Ni3Si [Pm-3m, No. 221] (Cu3Au-type (L1_2), tensile loading in the [111] direction, zero transverse and shear stresses) was studied in r2SCAN, where its volume change (at 1% tensile strain) equals 0.5 %, its volume change (at 2.5% tensile strain) equals 1.3 %, its volume change (at 5% tensile strain) equals 2.9 % and its volume change (at 7.5% tensile strain) equals 4.4 %.
Hf0.75Zr0.25O2:Mg (3.12 cat%) in the monoclinic P21/c phase with compensating V_O on 1.56% of sites (zero stress, one Hf23Zr8MgO63 special quasirandom structure (SQS)) was studied in HSE06 on r2SCAN+rVV10 geometries (remark: not checked against measurements), where its calculated band gap (counting any defect levels) equals 5.21 eV.
the conversion of adsorbed Hf(NH3)Cl3 to adsorbed Hf(HCl)(NH2)Cl2 on the Hf/N-terminated HfN(100) surface was studied in harmonic transition-state theory on r2SCAN+rVV10//rev-vdW-DF2 (remark: the same calculation in rev-vdW-DF2 missed its lab check on barriers), where its log10 of the forward rate constant in s⁻¹ (200 °C) equals -4.0, its log10 of the forward rate constant in s⁻¹ (300 °C) equals -1.1, its log10 of the forward rate constant in s⁻¹ (400 °C) equals 1.0 and its log10 of the backward rate constant in s⁻¹ (300 °C) equals 12.0.
A C dopant on a N site paired with a Li dopant on an Al site in wurtzite AlN (charge -2, spin 1/2, about C3v symmetry, nucleus: C with 3 Al at 1.89 Å and 1 Li at 2.21 Å, part of the defect and with the most spin) was studied in r2SCAN on HSE06 geometries, where its net spin on the atom (in its Voronoi cell) equals 0.695 electrons.
Within HSE06, a Bi dopant on a Mo site in 3R-MoS2 (remark: a charge may not be stable; this method missed its lab check) is found to have a lowest stable charge of -2 e.
Within r2SCAN+rVV10, the antiparallel CdCl2 bilayer at a fractional shift of 5/12 along the long cell diagonal from AbC CbA stacking (upper layer shifted) (sites lettered from the bottom, anions in capitals, AbC AcB is at 1/3) (remark: not checked against measurements) is found to have an energy relative to AbC AcB stacking of 8.00 meV per unit cell, an interlayer spacing between the facing atomic planes of 3.053 Å and an electrostatic potential step (vacuum above minus below) of -10.1 mV.
Within HSE06-D3(BJ)//r2SCAN+rVV10, the ligand transfer F* + AlCl(CH3)2 → CH3* + AlFCl(CH3), which hands CH3 to a top Sn atom (originally bonded to 6 F) on SnF4(001) (1.65 nm² cell) (remark: not checked against measurements) is found to have an adsorption energy before reaction (negative if bound) of -0.75 eV, a reaction energy (from the separated reactants to the separated products) of -1.91 eV, a reaction energy (from the separated reactants to the adsorbed products, before desorption) of -2.94 eV and a desorption energy of the gaseous product of 1.03 eV.
Within r2SCAN ΔSCF on HSE06 geometries, an O atom (bonded to 2 Al at 1.73 Å and 1 Zn at 1.94 Å; bonded to the added Zn; 3.7 Å into the amorphous Al2O3 from the interface) at Zn on Al's site (charge -1; 5.2 Å into the amorphous Al2O3 from the interface) in a stack of amorphous Al2O3/amorphous InGaZn4O7 heterostructure (remark: atoms' shifts narrowly missed their lab check; one small model of the interface) is found to have a core-level O 1s binding-energy shift (relative to the same atom without the defect) of -1.28 eV.
the aqueous reaction Si(NH2)(OH)2-NH2 + H3PO4 + H3O⁺ (Si–N cleavage, silicon nitride cluster model) (associative mechanism, 3 additional explicit waters, preformed etchant complex at 1 mol/L) was studied in LC-ωPBE-D3(BJ)/SMD//B3LYP-D4 (remark: this method missed its lab check), where its Gibbs energy of the reactant complex relative to the separated reactants (25 °C) equals -19.0 kJ/mol, its Gibbs energy of the first transition state relative to the separated reactants (Si-O forms, 25 °C) equals -14.8 kJ/mol, its Gibbs energy of the intermediate relative to the separated reactants (adduct, 25 °C) equals -88.1 kJ/mol, its Gibbs energy of the second transition state relative to the separated reactants (Si-N breaks and H transfer, 25 °C) equals -51.1 kJ/mol and its Gibbs energy of the product complex relative to the separated reactants (25 °C) equals -133.5 kJ/mol.
the aqueous cleavage of the In-O bond of In(OH)2(H2O)-OZn(OH)(H2O)2 (a cluster model of an oxide of In, Ga, Zn or Sn, such as IGZO or ITO) by H2O2 (keeping its O-O bond) (3 further explicit waters, etchant at 1 mol/L, a path on which the metal first binds the new group) was studied in r2SCAN-D4/SMD//B3LYP-D4 (remark: this method missed its lab check; the metal has fewer neighbors than in many solids, so may react far more easily than its film; the metal may hold too few waters; ωB97M-V's barriers on metals are below measured ones; forms with a further bridge, which can be much lower, were left out), where its Gibbs energy barrier at 25 °C (largest rise from the reactants or any minimum reached first) equals 30.2 kJ/mol and its log10 of the Eyring rate per bond in s⁻¹ (25 °C, 1 mol/L of etchant) equals 7.5.
Within binary-encounter-Bethe (BEB) theory on Hartree-Fock orbitals with an ωB97M-V threshold, gaseous FeO(OH) (name: hydroxooxoiron) (remark: not checked against measurements; its ionization threshold is unsure; a ground state's spin is unsure) is found to have a total electron-impact ionization cross section at 12 eV of 0.0711 Å² and a total electron-impact ionization cross section at 15 eV of 0.590 Å².
interstitial O in amorphous In-Ga oxide (In:Ga = 1:5) (at a site where it rests at charge 0 as a peroxide ion, with O bonded to Ga at 1.97 Å, Ga at 2.01 Å, and O bonded to Ga at 1.95 Å, In at 2.23 Å, Fermi level at the conduction band minimum, against ½O2) was studied in DD-PBE0 (remark: a learned potential made the glass; not checked against measurements, and a related check on crystals missed; a single hole may be bound too weakly; one site in one model), where its formation energy (charge -1) equals -0.20 eV.
Within TASK on r2SCAN geometries, Ge (Fd-3m) doped with 0.781 at.% substitutional Cd (3.4×10²⁰ cm⁻³) (periodically doped with neutral impurities, r2SCAN cell parameters from before doping, excluding SOC, CB edge read at the L point) (remark: not checked against measurements) is found to have a shift on doping of the lowest level into which the conduction band edge splits of 0.025 eV, a spectral weight of the lowest level into which the conduction band edge splits of 74 %, a shift on doping of the second-lowest level into which the conduction band edge splits of 0.102 eV and a spectral weight of the second-lowest level into which the conduction band edge splits of 19 %.
Within LAK on r2SCAN geometries, an O vacancy holding one H (charge 0; as H on metal; the missing O was bonded to 1 In and 3 Zn; nearest metals Zn at 1.9 Å, Zn at 2.1 Å, Zn at 2.3 Å, In at 2.5 Å and Ga at 3.7 Å) in amorphous InGaZnO4 quenched at 270 K/ps (remark: not checked against measurements; a learned potential made the glass; the structure isn't a minimum in HSE06; this form is never the stable one in HSE06) is found to have a standard deviation of the whole ESR pattern from In, Ga and H hyperfine splittings of 577.0 mT, a standard deviation of the whole ESR pattern from In, Ga and H hyperfine splittings (without the nucleus that adds most) of 20.1 mT and a participation ratio of the spin (as a share of a cell of about 170 atoms) of 0.032.
Within r2SCAN+rVV10, the reaction F* + H* → HF(g) (recombinative desorption) at facing atoms of two dimer rows (Ge-F and Sn-H) on otherwise H-covered Ge(001)-2×1 (2.56 nm² cell) is found to have a zero-point correction to the activation barrier of -0.09 eV.
N substituting for O, with H added, near the a-Al2O3/a-InGaZnO4 interface (in the amorphous InGaZnO4, 0.6 Å away from interface 2) was studied in HSE06 (remark: one site in one model; the passivant doesn't stay bonded at the defect; not checked against measurements), where its binding energy (positive if bound) relative to a free H atom (charge +1 before and after) equals 3.28 eV.